Relaxed structures from a DFT study of interstitial H near the interface of pseudomorphic Ge on Si(001)

They can include metastable forms and reference structures, such as a clean host or a free molecule. Learned potentials proposed many of the starting structures, and made any amorphous part.

A periodic cell (Ge120HSi120, charge -1), relaxed in r2SCAN:
241
Lattice="12.174 0 0 0 12.174 0 0 0 33.8162" pbc="T T T"
Ge 7.912 0.61 0.716
Ge 11.562 1.83 0.71
Ge 3.046 3.045 0.713
Ge 6.695 4.265 0.716
Ge 10.348 5.485 0.715
Ge 1.825 6.697 0.717
Ge 5.478 7.914 0.72
Ge 9.13 9.132 0.719
Ge 0.609 10.348 0.717
Ge 4.258 11.561 0.714
Ge 12.166 0.004 2.173
Ge 3.648 1.214 2.172
Ge 7.306 2.439 2.176
Ge 10.963 3.658 2.173
Ge 2.442 4.872 2.178
Ge 6.087 6.089 2.185
Ge 9.739 7.307 2.184
Ge 1.22 8.523 2.183
Ge 4.869 9.74 2.184
Ge 8.519 10.958 2.182
Ge 1.816 0.614 3.626
Ge 5.476 1.821 3.624
Ge 9.137 3.053 3.626
Ge 0.618 4.259 3.632
Ge 4.26 5.484 3.643
Ge 7.913 6.698 3.643
Ge 11.567 7.916 3.639
Ge 3.045 9.129 3.643
Ge 6.696 10.349 3.642
Ge 10.347 11.566 3.636
Ge 6.083 0.006 5.094
Ge 9.742 1.229 5.084
Ge 1.217 2.434 5.099
Ge 4.864 3.639 5.082
Ge 8.523 4.866 5.095
Ge 0.015 6.086 5.089
Ge 3.664 7.311 5.113
Ge 7.297 8.521 5.104
Ge 10.953 9.741 5.1
Ge 2.421 10.966 5.082
Ge 7.919 0.624 6.54
Ge 6.683 4.252 6.534
Ge 10.364 5.47 6.539
Ge 4.244 11.57 6.535
Ge 11.563 1.823 6.558
Ge 3.043 3.047 6.557
Ge 1.828 6.703 6.565
Ge 5.485 7.919 6.585
Ge 9.129 9.128 6.558
Ge 0.609 10.349 6.555
Ge 0.007 -0.001 8.021
Ge 3.657 1.219 8.013
Ge 7.304 2.441 8.012
Ge 10.958 3.651 8.018
Ge 2.439 4.872 8.021
Ge 6.103 6.064 8.013
Ge 9.787 7.299 7.999
Ge 1.223 8.534 8.028
Ge 4.87 9.775 8.015
Ge 8.558 10.988 7.997
Ge 7.98 6.626 9.422
Ge 6.71 10.448 9.422
Ge 1.833 0.614 9.478
Ge 5.478 1.838 9.479
Ge 9.133 3.033 9.479
Ge 0.607 4.269 9.479
Ge 4.263 5.492 9.479
Ge 11.573 7.931 9.492
Ge 3.052 9.142 9.481
Ge 10.37 11.545 9.488
H 5.596 7.954 9.714
Ge 6.928 8.398 10.641
Ge 9.736 1.202 10.933
Ge 1.212 2.438 10.937
Ge 4.855 3.662 10.934
Ge 12.149 6.085 10.943
Ge 3.634 7.307 10.944
Ge 2.41 10.953 10.941
Ge 6.097 0.026 10.952
Ge 8.538 4.854 10.951
Ge 10.875 9.707 10.977
Ge 8.909 9.059 12.275
Ge 7.925 0.6 12.419
Ge 11.558 1.826 12.394
Ge 3.037 3.044 12.4
Ge 6.686 4.27 12.392
Ge 10.337 5.492 12.421
Ge 1.803 6.694 12.393
Ge 0.567 10.336 12.386
Ge 4.256 11.552 12.389
Ge 5.426 7.897 12.465
Ge 3.652 1.21 13.848
Ge 9.717 7.366 13.822
Ge 8.541 10.9 13.822
Ge 7.306 2.443 13.851
Ge 10.955 3.655 13.858
Ge 2.422 4.874 13.856
Ge 6.091 6.079 13.887
Ge 1.197 8.52 13.854
Ge 4.865 9.75 13.888
Ge 12.164 12.168 13.853
Ge 1.821 0.606 15.305
Ge 5.478 1.827 15.306
Ge 9.128 3.049 15.315
Ge 0.605 4.258 15.318
Ge 4.252 5.469 15.317
Ge 7.934 6.699 15.312
Ge 11.544 7.911 15.306
Ge 3.023 9.136 15.314
Ge 6.713 10.363 15.31
Ge 10.329 11.563 15.302
Ge 6.087 0.004 16.775
Ge 9.735 1.216 16.772
Ge 1.213 2.429 16.774
Ge 4.86 3.645 16.777
Ge 8.523 4.874 16.779
Ge 12.168 6.091 16.773
Ge 3.644 7.306 16.771
Ge 7.298 8.523 16.769
Ge 10.948 9.742 16.77
Ge 2.421 10.958 16.78
Si 7.91 0.614 18.18
Si 11.559 1.825 18.178
Si 3.036 3.038 18.182
Si 6.691 4.262 18.174
Si 10.348 5.479 18.183
Si 1.821 6.695 18.176
Si 5.473 7.915 18.173
Si 9.123 9.133 18.175
Si 0.595 10.349 18.18
Si 4.256 11.566 18.174
Si 12.165 0 19.536
Si 3.647 1.214 19.535
Si 7.301 2.439 19.534
Si 10.956 3.653 19.535
Si 2.431 4.869 19.533
Si 6.082 6.088 19.529
Si 9.735 7.308 19.532
Si 1.212 8.522 19.531
Si 4.864 9.74 19.53
Si 8.516 10.958 19.532
Si 1.82 0.607 20.895
Si 5.474 1.826 20.893
Si 9.128 3.046 20.894
Si 0.606 4.262 20.895
Si 4.258 5.478 20.892
Si 7.908 6.697 20.891
Si 11.561 7.914 20.894
Si 3.038 9.131 20.891
Si 6.69 10.349 20.892
Si 10.34 11.566 20.896
Si 6.082 0.001 22.253
Si 9.734 1.219 22.255
Si 1.214 2.435 22.254
Si 4.866 3.653 22.254
Si 8.518 4.872 22.253
Si 12.17 6.089 22.255
Si 3.648 7.305 22.252
Si 7.3 8.523 22.252
Si 10.952 9.74 22.255
Si 2.43 10.956 22.254
Si 7.908 0.61 23.614
Si 11.561 1.827 23.613
Si 3.04 3.044 23.614
Si 6.693 4.262 23.613
Si 10.344 5.48 23.614
Si 1.823 6.697 23.613
Si 5.474 7.914 23.612
Si 9.126 9.131 23.613
Si 0.604 10.349 23.614
Si 4.257 11.566 23.613
Si 12.171 0.002 24.974
Si 3.649 1.219 24.974
Si 7.301 2.436 24.974
Si 10.953 3.654 24.973
Si 2.432 4.871 24.973
Si 6.084 6.088 24.972
Si 9.736 7.306 24.974
Si 1.215 8.523 24.974
Si 4.866 9.74 24.973
Si 8.518 10.958 24.973
Si 1.823 0.61 26.333
Si 5.475 1.827 26.334
Si 9.127 3.045 26.333
Si 0.605 4.262 26.333
Si 4.258 5.48 26.332
Si 7.91 6.697 26.333
Si 11.562 7.914 26.333
Si 3.041 9.132 26.333
Si 6.693 10.349 26.333
Si 10.345 11.566 26.333
Si 6.085 0.001 27.693
Si 9.737 1.218 27.693
Si 1.215 2.437 27.694
Si 4.867 3.654 27.693
Si 8.519 4.871 27.693
Si 12.171 6.088 27.693
Si 3.65 7.306 27.693
Si 7.302 8.523 27.693
Si 10.954 9.741 27.693
Si 2.433 10.958 27.693
Si 7.911 0.61 29.053
Si 11.563 1.827 29.053
Si 3.041 3.045 29.053
Si 6.693 4.263 29.053
Si 10.345 5.48 29.053
Si 1.824 6.697 29.052
Si 5.476 7.915 29.053
Si 9.128 9.132 29.052
Si 0.607 10.35 29.053
Si 4.259 11.567 29.053
Si 12.172 0.002 30.413
Si 3.651 1.219 30.413
Si 7.302 2.437 30.412
Si 10.954 3.654 30.413
Si 2.433 4.872 30.413
Si 6.085 6.089 30.413
Si 9.737 7.306 30.413
Si 1.216 8.523 30.412
Si 4.868 9.741 30.413
Si 8.52 10.957 30.413
Si 1.825 0.61 31.773
Si 5.478 1.827 31.774
Si 9.127 3.046 31.773
Si 0.607 4.263 31.773
Si 4.259 5.481 31.774
Si 7.912 6.698 31.774
Si 11.564 7.916 31.773
Si 3.042 9.13 31.773
Si 6.694 10.349 31.775
Si 10.347 11.566 31.774
Si 6.086 0.001 33.13
Si 9.736 1.22 33.126
Si 1.218 2.437 33.127
Si 4.87 3.654 33.127
Si 8.521 4.873 33.13
Si 0 6.091 33.128
Si 3.652 7.306 33.131
Si 7.303 8.523 33.132
Si 10.956 9.74 33.131
Si 2.433 10.956 33.127

A periodic cell (Ge120HSi120, charge -1), relaxed in r2SCAN:
241
Lattice="12.174 0 0 0 12.174 0 0 0 33.8162" pbc="T T T"
Ge 7.909 0.61 0.717
Ge 11.558 1.827 0.712
Ge 3.04 3.039 0.713
Ge 6.693 4.266 0.715
Ge 10.349 5.479 0.713
Ge 1.824 6.696 0.716
Ge 5.474 7.915 0.72
Ge 9.128 9.134 0.717
Ge 0.605 10.348 0.717
Ge 4.257 11.566 0.719
Ge 12.161 0.002 2.176
Ge 3.649 1.218 2.184
Ge 7.303 2.441 2.177
Ge 10.951 3.651 2.178
Ge 2.429 4.863 2.174
Ge 6.084 6.088 2.183
Ge 9.742 7.305 2.174
Ge 1.213 8.521 2.18
Ge 4.866 9.741 2.184
Ge 8.516 10.959 2.182
Ge 1.813 0.611 3.63
Ge 5.48 1.83 3.635
Ge 9.127 3.042 3.639
Ge 0.605 4.256 3.634
Ge 4.252 5.471 3.632
Ge 7.917 6.701 3.63
Ge 11.56 7.918 3.637
Ge 3.037 9.133 3.638
Ge 6.691 10.35 3.641
Ge 10.341 11.568 3.639
Ge 6.107 0.016 5.096
Ge 9.722 1.215 5.104
Ge 1.214 2.433 5.101
Ge 4.87 3.653 5.1
Ge 8.521 4.875 5.091
Ge 12.172 6.084 5.088
Ge 3.644 7.296 5.088
Ge 7.328 8.526 5.094
Ge 10.937 9.738 5.1
Ge 2.416 10.963 5.091
Ge 10.347 5.481 6.55
Ge 5.484 7.905 6.519
Ge 4.258 11.578 6.519
Ge 7.934 0.55 6.587
Ge 11.556 1.821 6.554
Ge 3.045 3.037 6.559
Ge 6.699 4.269 6.556
Ge 1.815 6.7 6.552
Ge 9.109 9.194 6.586
Ge 0.59 10.347 6.553
Ge 4.818 9.724 7.94
Ge 3.648 1.204 8.019
Ge 7.317 2.426 7.988
Ge 10.95 3.652 8.014
Ge 2.429 4.871 8.008
Ge 6.078 6.096 8.016
Ge 9.729 7.319 7.986
Ge 1.194 8.52 8.015
Ge 12.132 12.163 8.021
Ge 8.297 10.884 8.135
Ge 10.265 11.533 9.429
Ge 1.802 0.605 9.466
Ge 5.489 1.853 9.455
Ge 9.128 3.028 9.475
Ge 0.605 4.265 9.471
Ge 4.247 5.489 9.473
Ge 7.93 6.681 9.457
Ge 11.541 7.911 9.465
Ge 3.026 9.134 9.463
Ge 6.313 10.223 9.771
H 4.982 9.782 10.694
Ge 9.763 1.197 10.919
Ge 1.225 2.441 10.93
Ge 4.871 3.664 10.928
Ge 8.525 4.86 10.929
Ge -0.001 6.095 10.929
Ge 3.655 7.319 10.929
Ge 10.965 9.758 10.915
Ge 2.444 10.968 10.927
Ge 6.102 0.1 10.986
Ge 7.37 8.452 10.986
Ge 7.951 0.64 12.411
Ge 11.573 1.826 12.386
Ge 3.049 3.045 12.394
Ge 6.697 4.267 12.396
Ge 10.35 5.478 12.389
Ge 1.831 6.699 12.386
Ge 5.495 7.89 12.396
Ge 9.178 9.126 12.408
Ge 0.615 10.36 12.38
Ge 4.261 11.602 12.393
Ge 10.955 3.65 13.849
Ge 2.435 4.873 13.85
Ge 1.22 8.529 13.842
Ge 4.877 9.746 13.823
Ge 8.521 10.955 13.849
Ge 0.001 0.002 13.852
Ge 3.635 1.223 13.873
Ge 7.312 2.45 13.867
Ge 6.075 6.078 13.874
Ge 9.755 7.298 13.867
Ge 1.814 0.619 15.324
Ge 5.475 1.832 15.311
Ge 9.134 3.056 15.321
Ge 0.609 4.261 15.307
Ge 4.255 5.466 15.324
Ge 7.914 6.693 15.311
Ge 11.58 7.912 15.316
Ge 3.055 9.137 15.293
Ge 6.689 10.348 15.302
Ge 10.345 11.568 15.306
Ge 6.088 0.002 16.768
Ge 9.739 1.219 16.773
Ge 1.208 2.441 16.783
Ge 4.868 3.647 16.786
Ge 8.528 4.88 16.784
Ge 0.009 6.086 16.777
Ge 3.652 7.31 16.766
Ge 7.305 8.525 16.767
Ge 10.959 9.742 16.77
Ge 2.437 10.955 16.767
Si 7.911 0.611 18.175
Si 11.559 1.83 18.183
Si 3.04 3.041 18.184
Si 6.698 4.264 18.18
Si 10.354 5.484 18.183
Si 1.833 6.698 18.178
Si 5.479 7.915 18.171
Si 9.131 9.134 18.172
Si 0.611 10.349 18.174
Si 4.261 11.566 18.172
Si 0.001 0 19.532
Si 3.651 1.214 19.534
Si 7.305 2.436 19.533
Si 10.955 3.656 19.538
Si 2.437 4.872 19.535
Si 6.087 6.091 19.532
Si 9.741 7.311 19.533
Si 1.217 8.523 19.532
Si 4.87 9.741 19.529
Si 8.522 10.959 19.53
Si 1.825 0.608 20.895
Si 5.478 1.827 20.893
Si 9.128 3.046 20.896
Si 0.61 4.263 20.895
Si 4.263 5.48 20.895
Si 7.913 6.699 20.892
Si 11.566 7.917 20.894
Si 3.044 9.132 20.891
Si 6.695 10.349 20.891
Si 10.348 11.566 20.892
Si 6.087 0.001 22.252
Si 9.739 1.218 22.253
Si 1.218 2.436 22.254
Si 4.87 3.653 22.253
Si 8.52 4.872 22.254
Si -0.001 6.089 22.254
Si 3.652 7.307 22.253
Si 7.304 8.524 22.253
Si 10.956 9.742 22.254
Si 2.434 10.956 22.254
Si 7.913 0.609 23.613
Si 11.565 1.827 23.613
Si 3.043 3.045 23.613
Si 6.695 4.263 23.614
Si 10.347 5.48 23.613
Si 1.825 6.698 23.613
Si 5.478 7.915 23.613
Si 9.129 9.132 23.613
Si 0.608 10.349 23.614
Si 4.26 11.566 23.613
Si -0.001 0.002 24.974
Si 3.652 1.219 24.973
Si 7.304 2.436 24.973
Si 10.955 3.654 24.973
Si 2.433 4.871 24.973
Si 6.085 6.089 24.973
Si 9.738 7.306 24.973
Si 1.216 8.523 24.974
Si 4.869 9.741 24.973
Si 8.521 10.958 24.974
Si 1.825 0.61 26.333
Si 5.478 1.827 26.333
Si 9.129 3.044 26.333
Si 0.607 4.262 26.333
Si 4.259 5.48 26.333
Si 7.911 6.697 26.333
Si 11.563 7.914 26.333
Si 3.042 9.132 26.333
Si 6.694 10.349 26.333
Si 10.347 11.567 26.333
Si 6.085 0.001 27.693
Si 9.737 1.218 27.693
Si 1.216 2.436 27.693
Si 4.868 3.653 27.692
Si 8.52 4.87 27.693
Si 12.172 6.088 27.693
Si 3.65 7.306 27.694
Si 7.302 8.523 27.693
Si 10.955 9.74 27.693
Si 2.433 10.958 27.693
Si 7.911 0.609 29.053
Si 11.563 1.827 29.052
Si 3.042 3.045 29.052
Si 6.694 4.262 29.052
Si 10.345 5.479 29.053
Si 1.824 6.697 29.053
Si 5.476 7.914 29.054
Si 9.128 9.132 29.052
Si 0.607 10.349 29.052
Si 4.259 11.566 29.053
Si 12.171 0.001 30.412
Si 3.65 1.218 30.413
Si 7.301 2.436 30.412
Si 10.954 3.653 30.413
Si 2.433 4.87 30.412
Si 6.086 6.088 30.413
Si 9.737 7.306 30.413
Si 1.216 8.523 30.413
Si 4.867 9.74 30.414
Si 8.519 10.957 30.413
Si 1.823 0.608 31.773
Si 5.475 1.827 31.774
Si 9.127 3.045 31.773
Si 0.607 4.262 31.773
Si 4.259 5.479 31.774
Si 7.911 6.698 31.774
Si 11.563 7.915 31.773
Si 3.041 9.131 31.775
Si 6.693 10.349 31.775
Si 10.345 11.566 31.772
Si 6.083 0.001 33.13
Si 9.733 1.218 33.127
Si 1.213 2.434 33.127
Si 4.867 3.652 33.129
Si 8.521 4.872 33.128
Si 0 6.088 33.127
Si 3.651 7.305 33.13
Si 7.301 8.523 33.132
Si 10.954 9.741 33.129
Si 2.432 10.958 33.131

A periodic cell (Ge120HSi120, charge +1), relaxed in HSE06:
241
Lattice="12.174 0 0 0 12.174 0 0 0 33.8162" pbc="T T T"
Ge 7.915 0.605 0.691
Ge 11.565 1.816 0.685
Ge 3.046 3.037 0.688
Ge 6.698 4.254 0.69
Ge 10.354 5.47 0.686
Ge 1.827 6.688 0.691
Ge 5.481 7.907 0.69
Ge 9.131 9.126 0.69
Ge 0.61 10.342 0.69
Ge 4.262 11.56 0.691
Ge 10.953 3.638 2.148
Ge 9.748 7.297 2.146
Ge 3.655 1.212 2.154
Ge 7.306 2.43 2.157
Ge 2.436 4.861 2.153
Ge 6.091 6.08 2.153
Ge 1.217 8.514 2.154
Ge 4.874 9.734 2.153
Ge 8.523 10.953 2.155
Ge -0.001 12.167 2.154
Ge 1.826 0.605 3.609
Ge 5.48 1.821 3.614
Ge 9.133 3.036 3.616
Ge 0.607 4.239 3.602
Ge 4.264 5.466 3.609
Ge 7.927 6.679 3.601
Ge 11.566 7.908 3.614
Ge 3.047 9.12 3.607
Ge 6.698 10.344 3.613
Ge 10.349 11.56 3.615
Ge 9.74 1.21 5.078
Ge 1.217 2.424 5.078
Ge 4.872 3.645 5.078
Ge 8.525 4.862 5.078
Ge 12.159 6.06 5.054
Ge 3.656 7.294 5.067
Ge 7.332 8.51 5.053
Ge 10.954 9.734 5.078
Ge 2.437 10.949 5.062
Ge 6.093 12.171 5.077
Ge 7.914 0.605 6.542
Ge 11.565 1.822 6.54
Ge 3.045 3.031 6.537
Ge 6.699 4.25 6.538
Ge 10.348 5.472 6.542
Ge 1.821 6.646 6.5
Ge 5.513 7.876 6.501
Ge 9.132 9.127 6.544
Ge 0.614 10.355 6.526
Ge 4.254 11.565 6.525
Ge 1.157 8.47 7.936
Ge 4.949 9.733 7.936
Ge 3.673 1.213 8.005
Ge 7.312 2.43 8.006
Ge 10.954 3.647 8.007
Ge 2.435 4.854 8.005
Ge 6.099 6.075 8.004
Ge 9.74 7.301 8.005
Ge 8.519 10.954 8.007
Ge 12.156 12.163 8.005
Ge 3.153 8.801 9.227
Ge 1.8 0.683 9.437
Ge 5.49 1.821 9.472
Ge 9.13 3.045 9.473
Ge 0.598 4.282 9.467
Ge 4.277 5.436 9.461
Ge 7.918 6.687 9.471
Ge 11.557 7.913 9.481
Ge 6.705 10.337 9.483
Ge 10.336 11.575 9.476
H 2.739 10.045 10.205
Ge 6.095 -0.001 10.932
Ge 9.733 1.225 10.942
Ge 4.88 3.631 10.947
Ge 8.522 4.867 10.94
Ge 12.162 6.092 10.942
Ge 7.316 8.512 10.937
Ge 10.947 9.749 10.93
Ge 1.201 2.477 10.953
Ge 3.678 7.23 10.976
Ge 2.325 11.286 11.185
Ge 7.912 0.611 12.408
Ge 11.553 1.838 12.409
Ge 3.043 3.059 12.409
Ge 6.698 4.266 12.406
Ge 10.34 5.482 12.408
Ge 1.805 6.699 12.408
Ge 5.496 7.923 12.408
Ge 9.133 9.132 12.407
Ge 0.529 10.354 12.476
Ge 4.321 11.616 12.476
Ge 12.139 0.036 13.911
Ge 3.657 1.266 13.912
Ge 7.304 2.441 13.871
Ge 10.952 3.663 13.875
Ge 2.432 4.881 13.877
Ge 6.087 6.09 13.873
Ge 9.737 7.308 13.871
Ge 1.224 8.521 13.888
Ge 4.864 9.731 13.886
Ge 8.52 10.96 13.869
Ge 1.822 0.618 15.344
Ge 9.127 3.05 15.334
Ge 0.606 4.267 15.334
Ge 4.261 5.488 15.334
Ge 7.912 6.703 15.333
Ge 11.559 7.915 15.335
Ge 3.041 9.138 15.349
Ge 6.697 10.352 15.334
Ge 5.492 1.852 15.357
Ge 10.321 11.577 15.358
Ge 6.085 0.005 16.8
Ge 9.725 1.233 16.813
Ge 1.213 2.446 16.805
Ge 4.87 3.673 16.812
Ge 8.519 4.877 16.798
Ge 12.172 6.091 16.801
Ge 3.652 7.308 16.805
Ge 7.303 8.527 16.8
Ge 10.954 9.743 16.801
Ge 2.431 10.967 16.806
Si 7.904 0.616 18.212
Si 11.561 1.833 18.206
Si 3.042 3.052 18.206
Si 6.698 4.274 18.21
Si 10.345 5.483 18.202
Si 1.823 6.7 18.204
Si 5.478 7.92 18.205
Si 9.129 9.134 18.204
Si 0.604 10.353 18.205
Si 4.26 11.572 18.205
Si 12.171 0.006 19.555
Si 3.651 1.224 19.555
Si 7.298 2.443 19.559
Si 10.954 3.659 19.556
Si 2.432 4.876 19.557
Si 6.087 6.097 19.56
Si 9.737 7.308 19.555
Si 1.216 8.527 19.555
Si 4.868 9.745 19.555
Si 8.52 10.961 19.556
Si 1.824 0.613 20.91
Si 5.474 1.832 20.914
Si 9.128 3.048 20.912
Si 0.606 4.265 20.912
Si 4.259 5.484 20.912
Si 7.913 6.702 20.914
Si 11.564 7.917 20.91
Si 3.042 9.134 20.911
Si 6.695 10.352 20.911
Si 10.346 11.569 20.912
Si 6.086 0.004 22.266
Si 9.738 1.221 22.266
Si 1.216 2.438 22.266
Si 4.867 3.657 22.268
Si 8.52 4.873 22.267
Si 12.172 6.091 22.267
Si 3.651 7.309 22.267
Si 7.304 8.527 22.268
Si 10.955 9.742 22.266
Si 2.433 10.96 22.265
Si 7.912 0.611 23.621
Si 11.564 1.828 23.621
Si 3.041 3.046 23.622
Si 6.694 4.263 23.622
Si 10.347 5.481 23.621
Si 1.825 6.698 23.621
Si 5.477 7.915 23.621
Si 9.13 9.133 23.622
Si 0.608 10.35 23.62
Si 4.26 11.567 23.62
Si -0.001 0.002 24.976
Si 3.651 1.219 24.976
Si 7.304 2.436 24.976
Si 10.956 3.654 24.976
Si 2.433 4.872 24.977
Si 6.086 6.089 24.976
Si 9.738 7.306 24.976
Si 1.217 8.524 24.976
Si 4.869 9.741 24.976
Si 8.521 10.959 24.976
Si 1.826 0.609 26.331
Si 5.478 1.826 26.33
Si 9.13 3.044 26.331
Si 0.608 4.261 26.331
Si 4.26 5.479 26.331
Si 7.913 6.696 26.331
Si 11.565 7.913 26.331
Si 3.043 9.131 26.331
Si 6.695 10.348 26.331
Si 10.348 11.566 26.331
Si 6.087 0 27.686
Si 9.739 1.217 27.686
Si 1.218 2.434 27.686
Si 4.87 3.652 27.686
Si 8.522 4.869 27.686
Si 0 6.087 27.686
Si 3.652 7.304 27.686
Si 7.304 8.521 27.686
Si 10.956 9.739 27.686
Si 2.435 10.956 27.686
Si 7.914 0.607 29.041
Si 11.566 1.824 29.041
Si 3.045 3.041 29.041
Si 6.696 4.259 29.041
Si 10.348 5.477 29.041
Si 1.826 6.694 29.041
Si 5.479 7.911 29.041
Si 9.131 9.128 29.041
Si 0.609 10.346 29.041
Si 4.261 11.563 29.041
Si 3.653 1.215 30.396
Si 7.305 2.432 30.396
Si 10.957 3.65 30.396
Si 2.437 4.867 30.396
Si 6.088 6.085 30.397
Si 9.74 7.302 30.397
Si 1.218 8.52 30.397
Si 4.87 9.737 30.397
Si 8.521 10.954 30.396
Si 0 12.171 30.396
Si 1.827 0.604 31.752
Si 5.479 1.822 31.752
Si 9.132 3.04 31.752
Si 0.611 4.256 31.751
Si 4.262 5.475 31.753
Si 7.914 6.692 31.753
Si 11.566 7.909 31.753
Si 3.044 9.127 31.753
Si 6.696 10.345 31.753
Si 10.348 11.56 31.751
Si 9.738 1.211 33.101
Si 1.218 2.429 33.103
Si 4.872 3.648 33.103
Si 8.524 4.865 33.103
Si 0.004 6.081 33.101
Si 3.654 7.3 33.105
Si 7.306 8.518 33.103
Si 10.957 9.735 33.104
Si 2.436 10.952 33.104
Si 6.088 12.17 33.105
